Calculated properties

When a titanium atom occupying a hafnium lattice site adjacent to the nitrogen interstitial in m-hafnium oxide (total magnetic moment 0 μB for q = +1 and 1 μB for q = 0, metastable configuration at q = +1) is calculated with hybrid DFT (HSE06) (remark: one charge is never the lowest (negative U); the host also self-traps holes; such barriers missed their lab check, and real ones can be far lower), the classical capture barrier from the configuration-coordinate curves (hole capture at charge 0) is 0.06 eV and the Marcus capture barrier (hole capture at charge 0) is 0.04 eV. We ran HISS on a cadmium atom occupying a gallium lattice site in β-gallium oxide (Ga site type: 6 × O at mean 2.00 Å, spin polarization 1 μB at q = 0 and 0 μB at q = -1) (remark: such barriers missed their lab check, and real ones can be far lower) and found that its classical capture barrier from the configuration-coordinate curves (electron capture at charge 0) is 1.13 eV and its Marcus capture barrier (electron capture at charge 0) is 1.67 eV.